With LAK ΔSCF on r2SCAN geometries, we obtain for an O atom (neighbours Ga at 1.85 Å (which has 3 O), Zn at 2.00 Å (4 O), Zn at 2.02 Å (4 O), Zn at 2.30 Å (4 O); 2.56 Å from the defect) at an O vacancy holding one H (charge +1; as H on metal; the missing O was bonded to 1 Ga and 3 Zn; nearest metals Ga at 1.7 Å, Zn at 2.0 Å, Zn at 2.3 Å, Zn at 2.4 Å and Zn at 3.4 Å) in amorphous Ga-Zn oxide (Ga:Zn = 1:5) (remark: not checked against measurements; a learned potential made the glass; without the cell's charged background, about 0.2 eV higher per unit of positive charge) a ΔBE(O 1s) relative to the O mean in the defect-free film of 0.55 eV.
Calculations on a bilayer of H-MoSeTe (Se-Mo-Te from the bottom) on H-MoSeTe (Te-Mo-Se from the bottom) in AbA CbC stacking (sites lettered from the bottom, anions in capitals) with rev-vdW-DF2 (remark: not checked against measurements) yield an interlayer shear frequency ω_S in the rigid-layer model of 15.5 1/cm and an ω_LBM (rigid layers) of 25.9 1/cm.
Calculations on a Ga atom (bonded to 4 O; 3.91 Å from the defect) at an O vacancy with one H 2.1 Å away (charge -1; as H on metal; the missing O was bonded to 1 Ga and 3 Zn; the metals nearest to the vacant site are Ga at 1.5 Å, Zn at 1.7 Å, Zn at 1.8 Å, Zn at 2.0 Å and Zn at 3.3 Å) in amorphous In-Ga-Zn oxide (In:Ga:Zn = 1:1:2) with HSE06 on r2SCAN geometries (remark: such values missed their lab check; a learned potential made the glass; it may ionize in a larger cell; metals trap two of the electrons, and in HSE06 such forms are almost never as stable as charge +1) yield a C_Q (e²qQ/h) of ⁷¹Ga of 15.4 MHz.
Calculations on one adsorbed V atom on the bare (10-10) surface of AlN with transition-state theory on PBEsol with r2SCAN+rVV10's prefactor (remark: the same calculation in r2SCAN+rVV10 missed its lab check on barriers; assumes that the spin changes freely along the path) yield a rate constant k_hop(25 °C) per path, second easiest direction of 4.5e-26 s⁻¹, a rate constant k_hop(100 °C) per path, second easiest direction of 2.6e-18 s⁻¹, a rate constant k_hop(250 °C) per path, second easiest direction of 1.8e-09 s⁻¹ and a rate constant k_hop(400 °C) per path, second easiest direction of 0.00014 s⁻¹.
With r2SCAN ΔSCF on r2SCAN+rVV10 geometries, we obtain for a Ta atom (in C8H24N4Ta; bonded to 4 N, and to 2 O of the surface) of the adsorbed product of the step O-H* + Ta(NMe2)5 → O-Ta(NMe2)4* + HNMe2 on hydroxylated monoclinic HfO2(-111), with 2.3 terminal OH, 2.3 bridging OH and 2.3 H2O per nm² (coverage 0.76 per nm²) (remark: its lab check passed, but had no case like this; its calibration, in a metal, may not carry over; the product may have lower forms; less sure for a transition metal in a compound) a Ta 4f7/2 BE (vs. E_vac of the adsorbate-free surface, one-point calibration to experiment) of 30.20 eV.
Calculations on a C atom (in C5H7O2, which has no bond to the surface; bonded to H and 2 C) of reacted acetylacetone (enol) (split into C5H7O2 (with no bond to the surface) and H (on O)) on hydroxylated MgO(111), with 13.1 bridging OH per nm² (coverage 1.09 per nm²) with r2SCAN+rVV10 (remark: other products may be lower) yield a d(C–H) of 1.08 Å, a d(C–C) of 1.41 Å and a z − z(top heavy atom of the adsorbate-free surface) of 3.4 Å.
Calculations on (Sc, Li) co-doped rutile TiO2 (1 Ti-site Sc and 1 interstitial Li in 16 f.u.) (stress-free P1 cell, most stable atomic arrangement found, axes from the ideal rutile unit cell (a ≤ b)) with PBEsol (remark: not checked against measurements; the rutile cell can't hold a distortion that may lower it; undoped rutile TiO2 comes out much too soft; includes local shifts around the defects) yield a polar displacement parallel to a averaged over titanium sites of 0.006 Å, a b component of the average Ti polar displacement of 0.019 Å and a mean Ti polar displacement along the c axis of 0.019 Å.
Calculations on interstitial hydrogen in amorphous indium–gallium–tin–zinc oxide, In:Ga:Sn:Zn = 2:1:1:2 with r²SCAN (remark: a learned potential made the glass; not checked against measurements; the RPA puts such levels lower in energy; some of its traps are shallow in r2SCAN, and may ionise in a larger cell) yield a standard deviation of the (+1/-1) charge transition level over sites of 0.20 eV and a standard deviation among sites of the charge-state transition level (+1/-1), after any energetically downhill hop in either charge state of 0.22 eV.
With r2SCAN+rVV10//rev-vdW-DF2, we obtain for I adatom on I-precovered (5.6 per nm²), Al-terminated RuAl(100) (surface cell area 1.07 nm²) (remark: the same calculation in rev-vdW-DF2 missed its lab check on clean surfaces) an energy of adsorption (negative = exothermic) of -2.39 eV and a change in E_ads with respect to the pristine surface (positive = less strongly bound) of 0.71 eV.
With r2SCAN+rVV10, we obtain for the reaction Ga(CH3)2* → GaCH3* + CH3* (decomposition of an adsorbed fragment; the group's CH3 moves to a surface In atom that is bonded to its site, and its Ga atom bonds to a surface P atom that is two bonds from its site) at two bonded surface atoms (In-CH3 and P-Ga(CH3)2) on InP (110) surface, otherwise clean (1.47 nm² surface cell) a TS distance between the C and In atoms that become bonded of 2.33 Å, a TS distance between the Ga and P atoms that become bonded of 2.48 Å, a d(Ga–C) at the TS (bond cleaved) of 2.45 Å and a lower bound on the imaginary frequency of the transition state of 140 1/cm.
With DD-PBE0 on HSE06 geometries, we obtain for F on O's site next to N on O's site in α-Al2O3 (R-3c) (charge +1, spin 1/2, about C1 symmetry, nucleus: Al with 4 O at 1.78 to 1.94 Å and 1 N at 1.88 Å, 1.88 Å from the atom with the most spin) a ²⁷Al nuclear quadrupole coupling constant (NQCC) of 7.89 MHz and a net unpaired spin inside the atomic Voronoi polyhedron of 0.000 electrons.
With r²SCAN, we obtain for near-interface oxygen vacancy in a-La2O3/a-HfO2 (d = 1.5 Å from interface 2 into a-La2O3, first shell 1 Hf / 2 La, E_F = E_V (a-La2O3), μ ref. O2 molecule) (remark: one site in one model; not checked against measurements) a formation energy of the defect with charge q = +1 of 3.58 eV and a formation energy of the defect with charge q = 0 of 6.97 eV.